* diffusion of the pair of substitutional W and a vacancy on Ni sites along the (110) twin boundary in MnP-type NiSi: r2SCAN (remark: not checked against measurements) segregation energy from the same defect in bulk NiSi (negative if bound) -1.00 eV